First-principles data

When Fe2Co5Si [Pbam] is calculated with r2SCAN + spin-orbit coupling, the μ$_{orb}$ of Fe (spins ∥ b) is 0.049 μ_B, the μ$_{orb}$ of Si (spins ∥ b) is -0.002 μ_B, the Fe orbital moment for magnetization along the c axis is 0.046 μ_B and the Si orbital moment for magnetization along the c axis is -0.002 μ_B. When tetragonal BaSr$_{2}$Fe$_{2}$O$_{6}$ [I4/mmm] is calculated with r2SCAN + spin-orbit coupling, the Fe orbital moment for magnetization along the c axis is 0.017 μ_B and the Fe orbital moment for magnetization along [1 −1 0] is 0.019 μ_B. We ran r2SCAN + spin-orbit coupling on tetragonal Fe$_{4}$CoB$_{2}$P [I4/mcm] and found that its Fe orbital moment for magnetization along the c axis is 0.048 μ_B, its B orbital moment for magnetization along the c axis is -0.001 μ_B, its P orbital moment for magnetization along the c axis is -0.003 μ_B and its orbital moment per Fe atom (M ∥ a) is 0.040 μ_B. When orthorhombic CrCoNi$_{14}$ [Amm2] is calculated with r2SCAN + spin-orbit coupling, the orbital moment per Cr atom (M ∥ a) is -0.001 μ_B and the μ$_{orb}$ of Cr (spins ∥ b) is -0.005 μ_B. When tetragonal Mn$_{2}$Pd$_{9}$Sb [P4/mmm] is calculated with r2SCAN + spin-orbit coupling, the Mn orbital moment for magnetization along the c axis is 0.014 μ_B and the orbital moment per Mn atom (M ∥ a) is 0.014 μ_B. When tetragonal Na$_{2}$Mn$_{2}$OSe$_{2}$ [I4/mmm] is calculated with r2SCAN + spin-orbit coupling, the Mn orbital moment for magnetization along the c axis is 0.004 μ_B and the orbital moment per Mn atom (M ∥ a) is 0.008 μ_B. When monoclinic Pb$_{2}$MnAlO$_{2}$(BO$_{3}$)$_{2}$ [P2$_{1}$/c] is calculated with r2SCAN + spin-orbit coupling, the μ$_{orb}$ of Mn (spins ∥ b) is -0.017 μ_B and the orbital moment μ$_{L}$ of Mn for spins parallel to [1 0 0.32] is -0.017 μ_B. We ran r2SCAN + spin-orbit coupling on orthorhombic YMgCo$_{2}$Ni$_{2}$ [Imm2] and found that its orbital moment per Y atom (M ∥ a) is -0.013 μ_B, its μ$_{orb}$ of Y (spins ∥ b) is -0.005 μ_B, its μ$_{orb}$ of Co (spins ∥ b) is 0.072 μ_B and its μ$_{orb}$ of Ni (spins ∥ b) is 0.033 μ_B. We ran r2SCAN + spin-orbit coupling on tetragonal CrRu$_{4}$Ga$_{3}$ [I4/mmm] and found that its Ru orbital moment for magnetization along the c axis is 0.030 μ_B and its orbital moment per Ru atom (M ∥ a) is 0.036 μ_B. We ran r2SCAN + spin-orbit coupling on trigonal ordered Ba$_{0.5}$Sr$_{0.5}$Fe$_{2}$O$_{4}$ [P-31m] and found that its Fe orbital moment for magnetization along the c axis is 0.015 μ_B and its Fe orbital moment for magnetization along [1 −1 0] is 0.017 μ_B. When tetragonal SrFe$_{2}$P$_{2}$ [I4/mmm] is calculated with r2SCAN + spin-orbit coupling, the Fe orbital moment for magnetization along the c axis is 0.046 μ_B and the Fe orbital moment for magnetization along [1 −1 0] is 0.051 μ_B. When MoPd6Al [P4/mmm] is calculated with r2SCAN + spin-orbit coupling, the Mo orbital moment for magnetization along the c axis is -0.014 μ_B and the orbital moment per Mo atom (M ∥ a) is -0.025 μ_B. We ran r2SCAN + spin-orbit coupling on B2 CoAl [Pm-3m] and found that its orbital moment per Co atom (M ∥ a) is 0.020 μ_B and its μ$_{orb}$ of Co (spins ∥ b) is 0.027 μ_B. When tetragonal ScMnNiP$_{2}$ [I-4m2] is calculated with r2SCAN + spin-orbit coupling, the Mn orbital moment for magnetization along the c axis is 0.010 μ_B and the orbital moment per Mn atom (M ∥ a) is 0.011 μ_B. When defect chalcopyrite MnGa$_{2}$S$_{4}$ is calculated with r2SCAN + spin-orbit coupling, the orbital moment μ$_{L}$ of Mn for spins parallel to [−0.06 0.64 1] is 0.005 μ_B and the orbital moment μ$_{L}$ of Mn for spins parallel to [1 0 0.02] is 0.004 μ_B. When orthorhombic Zr$_{2}$CoIr [Amm2] is calculated with r2SCAN + spin-orbit coupling, the μ$_{orb}$ of Co (spins ∥ b) is 0.066 μ_B and the μ$_{orb}$ of Ir (spins ∥ b) is 0.008 μ_B. When Nb2MoMn [Pmma] is calculated with r2SCAN + spin-orbit coupling, the Mn orbital moment for magnetization along the c axis is 0.015 μ_B and the μ$_{orb}$ of Mn (spins ∥ b) is 0.009 μ_B. We ran r2SCAN + spin-orbit coupling on tetragonal TiFeIr$_{6}$ [P4/mmm] and found that its orbital moment per Fe atom (M ∥ a) is 0.088 μ_B. When NiRhPt2 [I4/mmm] is calculated with r2SCAN + spin-orbit coupling, the Ni orbital moment for magnetization along the c axis is 0.045 μ_B, the Rh orbital moment for magnetization along the c axis is 0.045 μ_B, the Pt orbital moment for magnetization along the c axis is 0.072 μ_B, the orbital moment per Ni atom (M ∥ a) is 0.016 μ_B, the orbital moment per Rh atom (M ∥ a) is 0.044 μ_B and the orbital moment per Pt atom (M ∥ a) is 0.083 μ_B. When trigonal Co$_{2}$PdPt$_{3}$ [P-3m1] is calculated with r2SCAN + spin-orbit coupling, the Pd orbital moment for magnetization along the c axis is 0.005 μ_B, the Pt orbital moment for magnetization along the c axis is 0.048 μ_B, the orbital moment per Pd atom (M ∥ a) is 0.010 μ_B and the orbital moment per Pt atom (M ∥ a) is 0.078 μ_B. When rhombohedral NaGdS$_{2}$ [R-3m] is calculated with r2SCAN + spin-orbit coupling, the Gd orbital moment for magnetization along the c axis is 0.018 μ_B and the orbital moment per Gd atom (M ∥ a) is 0.017 μ_B. We ran r2SCAN + spin-orbit coupling on tetragonal Fe$_{2}$NiRh [I4/mmm] and found that its Fe orbital moment for magnetization along the c axis is 0.059 μ_B, its Rh orbital moment for magnetization along the c axis is 0.054 μ_B, its orbital moment per Fe atom (M ∥ a) is 0.060 μ_B and its orbital moment per Rh atom (M ∥ a) is 0.049 μ_B. When tetragonal ZrNb$_{2}$Mn$_{3}$ [P4/mmm] is calculated with r2SCAN + spin-orbit coupling, the Zr orbital moment for magnetization along the c axis is -0.029 μ_B and the orbital moment per Zr atom (M ∥ a) is -0.022 μ_B. We ran r2SCAN + spin-orbit coupling on tetragonal Ni$_{2}$CoGa [I4/mmm] and found that its Ni orbital moment for magnetization along the c axis is 0.020 μ_B, its Ga orbital moment for magnetization along the c axis is -0.002 μ_B and its orbital moment per Ga atom (M ∥ a) is 0.000 μ_B.